compound & symmetry & theory & remark & result \\
\hline
monoclinic Rb2TeO2F4 & C2/m, #12 & GGA-PBEsol & - & modulus of rigidity (Hill average) 9.95 GPa; isotropic Young's modulus in the Voigt–Reuss–Hill (VRH) scheme 26.03 GPa; Poisson's ratio (Hill) 0.308; longitudinal wave velocity of the polycrystalline aggregate 2.857 km s⁻¹; shear sound speed (polycrystalline) 1.504 km s⁻¹; Θ_D (elastic) 194.6 K \\
monoclinic CoAsO4 & C2/m, #12 & MACE-MPA-0+D3(BJ) (machine-learned potential) & - & modulus of rigidity (Hill average) 41.02 GPa; isotropic Young's modulus in the Voigt–Reuss–Hill (VRH) scheme 104.4 GPa; Poisson's ratio (Hill) 0.272 \\
rhombohedral Pb2AlNaO6 & R3, #146 & GGA-PBEsol & - & modulus of rigidity (Hill average) 60.59 GPa; isotropic Young's modulus in the Voigt–Reuss–Hill (VRH) scheme 154.3 GPa; C11 212.8 GPa; C12 96.05 GPa; C13 61.63 GPa; C33 171.2 GPa \\
Sr6SnGeO2 & Fm-3m & MACE-MPA-0+D3(BJ) (machine-learned potential) & - & modulus of rigidity (Hill average) 40.67 GPa; isotropic Young's modulus in the Voigt–Reuss–Hill (VRH) scheme 96.17 GPa; maximum zone-centre vibrational frequency of the computational cell 323.1 cm^-1; Poisson's ratio (Hill) 0.182; longitudinal wave velocity of the polycrystalline aggregate 4.651 km s⁻¹; shear sound speed (polycrystalline) 2.900 km s⁻¹ \\
rhombohedral BiK3F6 & R3, #146 & GGA-PBEsol & - & modulus of rigidity (Hill average) 10.68 GPa; isotropic Young's modulus in the Voigt–Reuss–Hill (VRH) scheme 28.30 GPa; C11 50.18 GPa; C12 28.07 GPa; C13 19.20 GPa; C33 27.40 GPa \\
rhombohedral ZnCdMg2Te4 & R3m, #160 & PET-OMAD-S (machine-learned potential) & - & modulus of rigidity (Hill average) 21.23 GPa; isotropic Young's modulus in the Voigt–Reuss–Hill (VRH) scheme 56.13 GPa; C11 74.12 GPa; C12 43.51 GPa; C13 39.09 GPa; C33 82.18 GPa \\
AlB5N6 & R3 & GGA-PBEsol & - & modulus of rigidity (Hill average) 268.6 GPa; isotropic Young's modulus in the Voigt–Reuss–Hill (VRH) scheme 635.9 GPa; C11 728.4 GPa; C12 182.1 GPa; C13 119.4 GPa \\
beta-SrGeP2O8 & - & GGA-PBEsol & - & modulus of rigidity (Hill average) 55.96 GPa; isotropic Young's modulus in the Voigt–Reuss–Hill (VRH) scheme 136.8 GPa; Poisson's ratio (Hill) 0.222; longitudinal wave velocity of the polycrystalline aggregate 6.285 km s⁻¹; shear sound speed (polycrystalline) 3.757 km s⁻¹ \\
trigonal B3P2N & P3m1, #156 & PET-OMat-S (machine-learned potential) & - & modulus of rigidity (Hill average) 125.7 GPa; isotropic Young's modulus in the Voigt–Reuss–Hill (VRH) scheme 308.2 GPa; C11 321.1 GPa; C12 141.5 GPa; C13 68.22 GPa; C33 498.6 GPa \\
tetragonal V2InLuO8 & I-4, #82 & PET-OMAD-S (machine-learned potential) & - & modulus of rigidity (Hill average) 54.39 GPa; isotropic Young's modulus in the Voigt–Reuss–Hill (VRH) scheme 145.3 GPa; maximum zone-centre vibrational frequency of the computational cell 792.6 cm^-1; mixing energy relative to LuVO4 and InVO4 in the I41/a structure 2.293 meV atom⁻¹; Poisson's ratio (Hill) 0.336; longitudinal wave velocity of the polycrystalline aggregate 5.819 km s⁻¹ \\
trigonal Hg2CdSTe2 & P3m1, #156 & GGA-PBEsol & - & modulus of rigidity (Hill average) 14.19 GPa; isotropic Young's modulus in the Voigt–Reuss–Hill (VRH) scheme 38.59 GPa; C11 69.06 GPa; C12 35.69 GPa; C13 31.88 GPa; C33 75.12 GPa \\
monoclinic Sr2Li3NaTe4 & Cm, #8 & PET-MAD-S 1.6 (machine-learned potential) & - & modulus of rigidity (Hill average) 17.41 GPa; isotropic Young's modulus in the Voigt–Reuss–Hill (VRH) scheme 43.76 GPa; Poisson's ratio (Hill) 0.257; longitudinal wave velocity of the polycrystalline aggregate 3.642 km s⁻¹; shear sound speed (polycrystalline) 2.083 km s⁻¹; Θ_D (elastic) 221.3 K \\
tetragonal ZnNi2Pt & I-4m2, #119 & MACE-MPA-0 (machine-learned potential) & - & modulus of rigidity (Hill average) 65.63 GPa; isotropic Young's modulus in the Voigt–Reuss–Hill (VRH) scheme 176.0 GPa; C11 236.6 GPa; C12 151.5 GPa; C13 163.3 GPa; C33 233.1 GPa \\
W3VC4 & Amm2 & PET-MAD-S 1.6 (machine-learned potential) & - & modulus of rigidity (Hill average) 246.3 GPa; isotropic Young's modulus in the Voigt–Reuss–Hill (VRH) scheme 584.2 GPa; Poisson's ratio (Hill) 0.186; longitudinal wave velocity of the polycrystalline aggregate 6.944 km s⁻¹; shear sound speed (polycrystalline) 4.312 km s⁻¹; Θ_D (elastic) 652.7 K \\
hexagonal Ti4N2AsSb & P-6m2, #187 & SevenNet-l3i5 (machine-learned potential) & doubtful: it relaxed to a cell whose proportions differ from the given one's by over 8% & modulus of rigidity (Hill average) 46.37 GPa; isotropic Young's modulus in the Voigt–Reuss–Hill (VRH) scheme 124.7 GPa; C11 214.7 GPa; C12 102.7 GPa; C13 96.48 GPa; C33 189.3 GPa \\
cubic Mn4ZrTa & F-43m, #216 & SevenNet-l3i5 (machine-learned potential) & - & modulus of rigidity (Hill average) 32.69 GPa; isotropic Young's modulus in the Voigt–Reuss–Hill (VRH) scheme 92.49 GPa; C11 211.9 GPa; C12 164.4 GPa; C44 40.52 GPa; Poisson's ratio (Hill) 0.414 \\